First-principles data

crystal	space group	case	functional	remark	result
exchange reaction WHF5(g) + AlH3(g) → WH2F4(g) + AlH2F(g)	-	-	CCSD(T)//ωB97X-D3(BJ)	not checked against measurements	298 K reaction enthalpy -107.1 kJ/mol
unsupported 6-cation-layer (100) slab cleaved from ferroelectric o-HfO2 (Pca21)	-	polar axis c, 1×2 cell, bare, doped with 1 Zr for Hf per 51 Å² cell, dopants in the outermost cation layer	LDA on r2SCAN+rVV10 geometries	the same calculation in r2SCAN+rVV10 missed its lab check	segregation energy from the film's middle (negative if favorable) -0.106 eV per Zr
SiH2(NHtBu)2 adsorbed on bare β-Ga2O3(010)	-	coverage 0.49 per nm², intact	ωB97M-V//r2SCAN+rVV10	not checked against measurements; the surface is metastable, as it has a lower form; at best metastable, as a reacted form is lower in r2SCAN+rVV10; a bond of the surface opens	adsorption energy (negative if bound) -3.61 eV
amorphous phase of In-Ga-Zn-O with 3:1:2 cation stoichiometry	-	In atom (bonded to 5 O; to 6 O without the defect; 2.09 Å from the defect) at an O vacancy with one H 2.8 Å away (charge -1; as H on metal; the missing O was bonded to 2 In, 1 Ga and 1 Zn; the metals nearest to the vacant site are In at 1.5 Å, In at 2.1 Å, Zn at 2.2 Å, Ga at 2.2 Å and Ga at 3.4 Å)	HSE06 on r2SCAN geometries	such values missed their lab check, which had only other elements; a learned potential made the glass; metals trap two of the electrons, and in HSE06 such forms are almost never as stable as charge +1	indium-115 quadrupolar coupling C_Q 178 MHz
reaction Ru(CH2CHCHCH2)(PhEt)(g) + 4 CH3CH2OH(g) → Ru(s) + 4 CH3CHO(g) + 6 C2H4(g)	-	PhEt: ethylbenzene	CCSD(T) with measured sublimation enthalpies	-	ΔH(298 K) of reaction 4.11 eV
a Si vacancy near the interface of SiO2 on the polar faces of 4H-SiC (model 4)	-	6.4 Å into the 4H-SiC from interface 2, the C face, (000-1), of 4H-SiC against SiO2, at a site bonded to 4 C	HSE	one site in one model; one charge is only metastable; this method missed its lab check	position of the -3/-4 charge transition level relative to the valence-band maximum of 4H-SiC 3.27 eV; ε(-3/-4) relative to the conduction band minimum of 4H-SiC, measured downward -0.14 eV; -3/-4 CTL referenced to the VBM of amorphous SiO2 5.81 eV; Ec − E(-3/-4), amorphous SiO2 1.66 eV
gas-phase dissociation Mg(SiMe3)Cl → Mg(SiMe3) + Cl	-	-	B2GP-PLYP-D3(BJ)//ωB97X-D3(BJ)	not checked against measurements	BDE at 0 K 4.82 eV
clean Mo(110)	-	I atom (bonded to H, and to 2 Mo of the surface) of intact adsorbed HI, coverage 0.89 per nm²	r2SCAN ΔSCF on r2SCAN+rVV10 geometries	not checked against measurements; at best metastable, as a reacted form is lower	I 3d5/2 binding energy shift relative to I bonded to H in gas-phase HI (work function of the adsorbate-free surface added) -1.94 eV; I 3d5/2 BE shift, initial-state part (adsorbate-free surface WF added, reference: I bonded to H in gas-phase HI) 1.96 eV; I 3d5/2 BE shift due to final-state effects, referenced to I bound to H in HI vapor (WF of the adsorbate-free surface added to the BE) -3.90 eV
amorphous HfO2 on amorphous InGa3Zn2O8	-	O atom (bonded to 1 Sn at 1.92 Å, 1 Ga at 1.92 Å and 1 In at 2.07 Å; bonded to the added Sn; 2.3 Å into the amorphous InGa3Zn2O8 from the interface) at Sn on Ga's site with added H (charge +2; 2.3 Å into the amorphous InGa3Zn2O8 from the interface) in a stack	r2SCAN ΔSCF on HSE06 geometries	atoms' shifts narrowly missed their lab check; one small model of the interface; includes a wider rearrangement of the stack; atoms move off their sites	O 1s binding energy shift with respect to the same atom without the defect 0.42 eV
single P adatom on 1L h-BN	-	-	r2SCAN+rVV10	functionals disagree on its spin	distance to the closest N atom at the transition state for the easiest surface hop 3.42 Å; elevation above the unadsorbed surface's outermost atom at the activated state of the easiest hop 3.38 Å; atoms-in-molecules (AIM) charge at the saddle point of the minimum-barrier hop 0.01 e; abs(μ_spin) on the adatom (Hirshfeld, easiest-hop saddle) 2.88 μ_B
In silicate In-O scission by H2O2(aq) (cluster model In(OH)2(H2O)-OSi(OH)3, no O-O scission)	-	3 further explicit waters, etchant at 1 mol/L, a path on which the metal first binds the new group	ωB97M-V/SMD//B3LYP-D4	this method missed its lab check; includes the metal's uptake of water; the metal may hold too few waters; forms with a further bridge, which can be much lower, were left out	electronic energy of the reactant complex relative to the isolated reactants -107.5 kJ/mol; electronic energy change from the separated reactants to the first transition state (forming the In-O bond) -88.6 kJ/mol; relative electronic energy of IM1 with the bond uncleaved and a new non-water group on the metal center (separated reactants as zero) -95.0 kJ/mol; TS2 electronic energy (2 × H transfer, vs. free reactants) -63.3 kJ/mol; relative electronic energy of intermediate 2 with the bond uncleaved and a new ligand other than water at the metal center (separated reactants = 0) -106.0 kJ/mol; third transition-state electronic energy for 2 hydrogen transfers, referenced to infinitely separated reactants -54.4 kJ/mol
V_N near the SiO2/GaN(1-100) interface	-	1.7 Å into the GaN from interface 1, at a site bonded to 4 Ga	HSE	one site in one model; the defect moves or rebonds away from this site; its rebonding leaves an atom further out short of a bond; this method missed its lab check	U_eff (q = +1) 3.75 eV
amorphous phase of In-Ga-Zn-O with 3:1:1 cation stoichiometry	-	Zn atom (neighbours O at 2.01, 2.06, 2.13 and 2.21 Å; H at 1.64 Å; nearest metal Ga at 2.86 Å; 1.64 Å from the defect) at an O vacancy with one H 2.9 Å away (charge -1; as H on metal; the missing O was bonded to 2 In, 1 Ga and 1 Zn; the metals nearest to the vacant site are Ga at 1.4 Å, In at 2.0 Å, In at 2.2 Å, Zn at 2.4 Å and Ga at 3.2 Å)	HSE06 on r2SCAN geometries	such values missed their lab check; a learned potential made the glass; the structure isn't a minimum in HSE06; it may ionize in a larger cell; metals trap two of the electrons, and in HSE06 such forms are almost never as stable as charge +1	QCC C_Q for Zn-67 27.7 MHz; asymmetry ηQ of the quadrupole coupling tensor 0.67
RhAl	Pm-3m, no. 221	vacancy-assisted iridium migration, on Rh's site, paired with a vacancy of Rh	PBEsol on r2SCAN geometries	the same calculation in r2SCAN missed its lab check	activation energy of diffusion at a fixed vacancy concentration 4.17 eV
gaseous Pt(CH3C(O)O)F5	-	-	ωB97X-D3(BJ)	-	molecular dipole moment 8.09 D
GaP	-	substitutional gold on the gallium site (AuGa), charge -1, spin 1/2, about Cs symmetry, nucleus: P with 3 Ga at 2.33 to 2.35 Å and 1 Au at 2.42 Å, with the most spin	HSE	the isotropic part lacks core polarization	³¹P A-tensor principal component of least magnitude 175 MHz; median-magnitude eigenvalue of A(³¹P) 176 MHz; ³¹P A-tensor principal component of greatest magnitude 485 MHz
4H-SiC	P63mc	Sc on Si's site next to interstitial F, 4H polytype, charge -1, spin 1/2, on the quasi-cubic site of Si, about C1 symmetry, nucleus: Sc with 1 F at 2.11 Å and 4 C at 2.11 to 2.26 Å, part of the defect, 2.26 Å from the atom with the most spin	PBEsol on HSE06 geometries	this charge is never the stable one	spin density integrated over the atom's Voronoi cell 0.097 electrons
amorphous phase of In-Ga-Zn-O with 5:1:6 cation stoichiometry	-	O atom (bonded to 4 Zn; 3.32 Å from the defect) at an O vacancy (charge 0; the missing O was bonded to 1 In and 3 Zn; nearest metals In at 1.8 Å, Zn at 1.9 Å, Zn at 2.1 Å, Zn at 2.7 Å and Zn at 3.7 Å)	r²SCAN	such values missed their lab check; a learned potential made the glass	¹⁷O quadrupolar coupling constant C_Q 2.75 MHz; asymmetry ηQ of the quadrupole coupling tensor 0.65
amorphous In-Zn oxide (In:Zn = 1:5)	-	O atom (bonded to 4 Zn; 3.07 Å from the defect) at interstitial H (charge +1; as a hydroxyl; nearest metals Zn at 2.4 Å, Zn at 2.6 Å, Zn at 2.6 Å, Zn at 2.8 Å and Zn at 2.9 Å)	LAK on r2SCAN geometries	such values missed their lab check; a learned potential made the glass; includes a lasting rearrangement of the glass	¹⁷O quadrupolar coupling constant C_Q -1.51 MHz
amorphous Ta3N5	-	one He atom	r2SCAN+rVV10	not checked against measurements; a learned potential made the glass	median permeation activation energy EP (5 cells, maximum along the most favorable pathway through the glass, measured from the free gas) 1.77 eV; permeation activation energy EP including zero-point energy (highest point of the easiest path across the glass, gas-phase reference, 5-cell median) 1.86 eV
β-Si3N4(10-10) with 4.5 NH2/nm² and 4.5 NH/nm²	-	band of the bend of NH bonded to two Si (one mode per cell) at the reacting site after the step N-H* + SiMe3(NMe2) → N-SiMe3* + HNMe2, 1.3 nm² cell	GGA-PBEsol	not checked against measurements; the product may have lower forms	IR intensity per cell from the dynamic dipole normal to the surface 60 km/mol
amorphous InGaZnO4 with a surface OH density of 6.9 nm⁻²	-	band of the antisymmetric C-H stretch of CH3 bonded to Ga (4 modes per cell) at the reacting site before the step O-GaMe2* + H2O → O-GaMe(OH)* + CH4 (earlier: GaMe3 binds at O-H and loses Me as CH4), 1.2 nm² cell	GGA-PBEsol	one small patch, and a learned potential made the glass	average length of the bonds undergoing the stretching vibration 1.103 Å
Pt2Si	I4/mmm, no. 139	-	PBEsol + non-self-consistent spin-orbit coupling on rescaled r2SCAN geometries	not checked against measurements	bulk ballistic conductance per unit area along [1-1-1] at 300 K 0.757 ×10¹⁵ S/m²
amorphous ternary oxide containing gallium and zinc in a mole ratio of 1 to 1	-	Zn atom (with a share of the trapped electrons; neighbours O at 1.92, 2.04 and 2.14 Å; nearest metal Ga at 2.35 Å; 2.36 Å from the defect) at an O vacancy holding one H (charge -1; as H on metal; the missing O was bonded to 2 Ga and 1 Zn; nearest metals Ga at 1.8 Å, Ga at 1.8 Å, Zn at 2.4 Å, Zn at 3.0 Å and Zn at 3.3 Å)	HSE06 on r2SCAN geometries	such values missed their lab check; a learned potential made the glass; metals trap two of the electrons	QCC C_Q for Zn-67 -22.6 MHz; asymmetry ηQ of the quadrupole coupling tensor 0.75